Computed values

Task: estimate the PBEsol result for PdSeS (Pca2_1).
Answer: cell volume per atom 19.6 Å³ per atom

Q: What does PBE+D3(BJ) give for Te2S (C2)?
A: The cell volume per atom is 27.6 Å³ per atom.

Q: What does PET-OMAD-S (machine-learned potential) give for LiMg3 (Fm-3m)?
A: The cell volume per atom is 21.3 Å³ per atom.

Q: What does GFN1-xTB (tight binding) give for Si2GeC (I2_12_12_1)?
A: The cell volume per atom is 16.6 Å³ per atom.

Task: estimate the PBE result for HfTaNbC3 (I4mm).
Answer: cell volume per atom 11.6 Å³ per atom

Q: What does SevenNet-0 (machine-learned potential) give for Ni3Sn2Sb2 (C2/m)?
A: The cell volume per atom is 18.6 Å³ per atom.

Q: What does PET-MAD-S 1.6 (machine-learned potential) give for MoAsP (Cm)?
A: The cell volume per atom is 16.0 Å³ per atom.

Q: What does r2SCAN give for MgAl (R-3m)?
A: The cell volume per atom is 19.1 Å³ per atom.